Simulation summary

Crystal & System & Theory & Zr–O_LG distance (LG: leaving group) [Å] \\
\hline
the second intermediate in the aqueous cleavage of the Zr-O bond of Zr(OH)3-OZr(OH)3 (a cluster model of ZrO2) by H2PO4⁻ & 3 further explicit waters, etchant at 1 mol/L, a path on which the metal first binds the new group; at this point: with the bond whole and a new group other than water on the metal & B3LYP-D4/C-PCM & 2.448 \\